DFT results

- clean m-HfO₂(1̄11), surface Hf atom (bonded to 6 O, and to O of the adsorbate; 1.4 Å below the adsorbate-free surface's top heavy atom; one of 3 alike) beside intact adsorbed dicobalt hexacarbonyl tert-butylacetylene, coverage = 0.76/nm2: r2SCAN+rVV10 (remark: at best metastable, as a reacted form is lower) shortest bond length Hf-O 2.07 Å, longest bond length Hf-O 2.14 Å, bond length Hf-O (to the adsorbate) 2.42 Å